VFeF6 (space group Fm-3m) was studied in PBEsol+SOC (remark: not the ground state; doubtful: the cells may be in different spin or electronic states, so their differences needn't come from the stated change), where its net magnetization equals 0.75 μ_B/atom.